{"formula": "O vacancy near the interface of orthorhombic HfO2(100) on amorphous SiO2", "case": "a-SiO2 side, 0.6 Å from interface 1, local coordination 1 Hf + 1 Si", "xc": "DFT-r2SCAN", "remark": "one site in one model; a metastable level in HSE06; the carrier is trapped on other atoms nearby; not converged with the cell's size; the same calculation in HSE06 missed its lab check", "position of the -1/-2 level above the valence-band top of orthorhombic HfO2 [eV]": 4.37}